DFT results

With r2SCAN molecular dynamics, we obtain for one impact of a neutral 25 eV Ar atom on adsorbate-free monoclinic HfO2(-111) (θ = 75°, impact parameters 1.67 Å to Hf at 0.9 Å below the top and 1.94 Å to O at 0.4 Å below the top, T = 0 K) (remark: not checked against measurements; one trajectory, not a mean) an exit angle of the reflected Ar (from the normal) of 73 degrees and a scattering angle of the reflected Ar (from its incident direction) of 32 degrees.